First-principles data

PBE+D3 gives ordered Al0.5Ga0.5P (#115) ((3,3) superlattice) a volume of 20.8 Å³ per atom.